{"formula": "zinc-blende BN", "case": "interstitial potassium atom (K(i)), using elemental reference phases for the atomic chemical potentials", "xc": "r²SCAN with HSE06 band edges", "remark": "a lower state may be missing; not converged with the cell's size; not checked against measurements", "formation energy with Fermi level in mid gap [eV]": 23.07, "most stable charge with Fermi level in mid gap [e]": 1}
{"formula": "interstitial-type O defect near the interface of an orthorhombic Hf0.5Zr0.5O2(100) layer on non-crystalline SiO2", "case": "4.8 Å from interface 1 in a-SiO2, bonded to 2 Si for q = 0 and to 2 Si for q = -2", "xc": "HSE06", "remark": "one site in one model; a metastable level; the defect moves or rebonds away from this site; its depth differs with its charge; this method missed its lab check; includes rebonding", "mass-weighted displacement ΔQ between the charge states (0/-1) [amu^½ Å]": 19.8}